DFT results

Q: What does WC give for monoclinic Cs2 I6 Rb1 Tl3 in C2/m, No. 12?
A: The calculated lowest direct bandgap is 3.015 eV.

Q: What does r2SCAN give for trigonal Ba3 Ca1 Ru2 Se9 in P-3m1, No. 164?
A: The formation energy per atom is -1.1 eV/atom.

Q: What does SevenNet-0 (machine-learned potential) give for Lu3ZnN in P4/mmm?
A: The mean atomic volume is 19 Å³/atom.

Task: estimate the SevenNet-0 (machine-learned potential) result for HfNbIr6 in Fm-3m.
Answer: polycrystalline longitudinal sound velocity 4.419 km/s, speed of sound (shear waves, polycrystal) 1.768 km/s and Debye temperature from elastic constants 240.0 K

Q: What does HSE06 give for orthorhombic Al1 Ga1 K4 Li2 P4 in I222, No. 23 (at a pressure of 2 GPa) (remark: doubtful)?
A: The hole effective mass m_h* harmonically averaged over directions is 0.994 m_e.

Task: estimate the HSE06 result for Ag6PNbS8 in P-4m2.
Answer: mean atomic volume 31 Å³/atom

Task: estimate the HSE06 result for orthorhombic Au1 Bi1 Cs2 in Cmcm, No. 63 (biaxial ε_∥ = +1.5%, (100) plane).
Answer: calculated lowest direct bandgap 1.202 eV, hole effective mass m_h* harmonically averaged over directions 1.308 m_e, strain energy 1.742 meV per atom and mean in-plane stress σ_∥ (positive = tensile) 0.396 GPa

Q: What does HSE06+D3(BJ) give for hexagonal Bi1 F1 S1 in P63mc, No. 186 (lattice fixed to that of BiSeF)?
A: The CBM effective mass is 0.47 m_e.

Q: What does HSE06 give for tetragonal Au4 Mg3 Ta1 in P4/mmm, No. 123?
A: The lowest Γ-point phonon frequency excluding acoustic modes (imaginary reported as negative) is 45.02 cm-1.

Q: What does BEEF-vdW give for IrPtCu3Al5 in P4mm?
A: The mean atomic volume is 14 Å³/atom.

Task: estimate the r2SCAN result for monoclinic Ag1 Co1 Ni1 Sb4 in C2/m, No. 12 (biaxial ε_∥ = +1%, (010) plane).
Answer: a 18.90 angstrom, b-axis length 4.175 angstrom, c-axis length 7.420 angstrom, calculated density 8.151 g/cc, average nearest-neighbor distance 2.641 angstrom and minimum first-shell distance around Co 2.571 angstrom

Task: estimate the PBEsol result for monoclinic Be3 Pb3 S2 Se4 in Cm, No. 8 (remark: doubtful).
Answer: CBM effective mass 0.76 m_e

Q: What does r2SCAN give for orthorhombic Al1 B1 Cu2 S4 in Aem2, No. 39?
A: The CBM effective mass is 0.49 m_e.

Task: estimate the PET-MAD-S 1.6 (machine-learned potential) result for cubic Ta3 Zn1 in Pm-3n, No. 223 (lattice fixed to that of Ta3Au).
Answer: modulus of rigidity (Hill average) 53.39 GPa, aggregate Young's modulus Y (VRH) 141.0 GPa, elastic tensor component C11 246.3 GPa, elastic tensor component C12 72.83 GPa, elastic tensor component C44 38.17 GPa and VRH Poisson's ratio 0.320

Q: What does HSE06 give for tetragonal Hf2 O8 Si1 Zr1 in P-42m, No. 111?
A: The strong optical absorption onset E_onset at 10 μm⁻¹ is 6.998 eV, the R(589 nm) is 11.21 %, the real part of the complex refractive index at 589 nm is 2.007, the Im(ñ) at 589 nm is 0.000 and the real part of the complex refractive index at 193 nm is 2.430.

Q: What does HSE06+BSE give for orthorhombic C3H3BrO2 in Cmc21, No. 36 (at a pressure of 2 GPa)?
A: The median ħω of optical transitions is 7.798 eV.

Task: estimate the r2SCAN+D3(BJ) result for SiO2 in I41/amd (remark: doubtful: it includes the strain energy of another functional's geometry).
Answer: total energy with respect to the Pa-3 structure -299.2 meV per atom

Q: What does r2SCAN give for monoclinic Cu2 S3 Se3 V2 in Pm, No. 6?
A: The N(E) within ~0.2 eV of E_F is 0.532 states/eV per atom.

Task: estimate the PBEsol result for trigonal Cd1 Pb1 S2 in P3m1, No. 156 (at a pressure of 0.5 GPa).
Answer: mean atomic volume 29 Å³/atom

Q: What does PET-MAD-S 1.6 (machine-learned potential) give for W3TiC2Ge2 in P3m1?
A: The lowest Γ-point phonon frequency excluding acoustic modes (imaginary reported as negative) is 58.63 cm-1.

Task: estimate the MACE-MPA-0 (machine-learned potential) result for tetragonal Cu5 O4 P1 Te1 in P4/nmm, No. 129.
Answer: mean atomic volume 14 Å³/atom

Task: estimate the r2SCAN result for orthorhombic Ge3 La4 N2 Sn1 Y4 in Amm2, No. 38.
Answer: mean atomic volume 26 Å³/atom

Q: What does PET-OMat-S (machine-learned potential) give for tetragonal Cr1 Mo4 in I4/m, No. 87?
A: The elastic tensor component C44 is 87.43 GPa, the VRH Poisson's ratio is 0.311, the polycrystalline longitudinal sound velocity is 6.259 km/s, the speed of sound (shear waves, polycrystal) is 3.277 km/s and the Debye temperature from elastic constants is 442.6 K.

Task: estimate the HSE06 result for cubic As1 F6 Na2 Rb1 in Fm-3m, No. 225.
Answer: mean atomic volume 20 Å³/atom